Calculated properties

intermetallic Ta4Ru3 (P6/mmm)
functional: AM05
calculated band gap: 0.0 eV